First-principles data

r2SCAN run on low-density a-InGaZnO4 model with ρ = 5.24 g·cm⁻³, In atom (neighbours O at 2.12, 2.15, 2.16 and 2.25 Å; H at 1.86 Å; nearest metal Zn at 2.97 Å; 1.86 Å from the defect) at an O vacancy holding one H (charge +1; as H on metal; the missing O was bonded to 2 In and 1 Zn; nearest metals In at 2.0 Å, In at 2.1 Å, Zn at 2.2 Å, Zn at 3.1 Å and Ga at 3.2 Å) (remark: not checked against measurements; a learned potential made the glass; without the cell's charged background, about 0.2 eV higher per unit of positive charge; with the core hole its sign may differ) finished: initial-state chemical shift of the In 1s binding energy from its mean in the defect-free film = 0.64 eV, initial-state ΔBE(In 1s) vs. the same atom without the defect = 0.48 eV
r2SCAN run on amorphous mixed oxide of indium, gallium and zinc in the atomic proportions 4:2:3, In atom (neighbours O at 2.05, 2.12, 2.15, 2.17 and 2.25 Å; nearest metal Zn at 3.12 Å), defect-free, melt-quenched sample 6 (remark: not checked against measurements; a learned potential made the glass) finished: initial-state chemical shift of the In 1s binding energy from its mean in the defect-free film = 0.18 eV